Computed values

[transition-state theory on r2SCAN+rVV10] α-quartz SiO2(10-10) with 7.6 vicinal silanols per nm², etch step (*O)3SiF + HF(g) + HF(g) → (*O)2SiF2 + *OH + HF(g) (HF breaking the Si-O back bond, with a second HF as the proton's relay), 1.31 nm² cell (remark: this method missed its lab check on barriers; a lower path may exist; the reference surface relaxed to a lower form): log10(k/s⁻¹) for barrier crossing from the adsorbed state at 25 °C = -22.9, log10(k/s⁻¹) for barrier crossing from the adsorbed state at 250 °C = -8.1, log10(k/s⁻¹) for barrier crossing from the adsorbed state at 600 °C = -0.3